Computed values

amorphous SiO2 surface with 4.1 fluorine atoms per square nanometer, etch step (*O)2SiF2 + ClF3(g) → (*O)SiF3 + *OClF2 (ClF3 breaking the Si-O back bond), Si center, neighbors before reaction F (1.56 Å), F (1.58 Å), O (1.60 Å) and O (1.61 Å), scission of the 1.61 Å bond, 1.45 nm² cell by r2SCAN+rVV10 (remark: one patch of a glass that a learned potential made; one site of one small amorphous model; the surface is metastable, as it has a lower form) => Si-F distance at the transition state (a bond that the reaction forms) 1.72 Å, O-Cl distance at the transition state (a bond that the reaction forms) 2.20 Å, scissile F–Cl bond length in the transition structure 2.09 Å, scissile Si–O bond length in the transition structure 1.85 Å